DFT results

GaN (pressure: 7.5 GPa) was studied in GW (G0W0@PBE), where its calculated smallest direct gap equals 3.174 eV. Experimentally, GaN (P63mc) at ambient pressure has a band gap of 3.4 eV (bulk).
SnSi3CGe3 (space group Cm) (biaxially strained by -0.75% in the (010) plane) was studied in GFN1-xTB (tight binding), where its density of states within about 0.2 eV of the Fermi level equals 0.120 states/eV per atom, its energy relative to the unstrained cell equals 1.089 meV/atom and its mean in-plane stress, positive in tension equals -1.164 GPa.
Within DFT (PBEsol), SnMn3 (space group P6_3/mmc) (ferromagnetic) (remark: doubtful) is found to have a density of states within about 0.2 eV of the Fermi level of 0.978 states/eV per atom and a spin polarisation near the Fermi level of 18.11 %.
ScBe5 (space group P6/mmm) (biaxially strained by -1.5% in the (0001) plane) was studied in r2SCAN meta-GGA, where its strain normal to the (0001) plane equals 0.562 %.